Na₂O₄PTl (space group I4̄2m) was studied in PBEsol (remark: without LO-TO splitting), where its maximum zone-center phonon frequency (no LO-TO splitting) equals 955 cm-1.
Mg2ZrPt3 (space group P4/mmm) was studied in r2SCAN, where its ρ_calc equals 12.23 g/cc, its average nearest-neighbor distance equals 2.762 Å, its a-axis lattice constant equals 3.055 Å, its lattice parameter c equals 10.55 Å and its mean distance d_avg of the 12 nearest atoms from the Zr site equals 2.932 Å.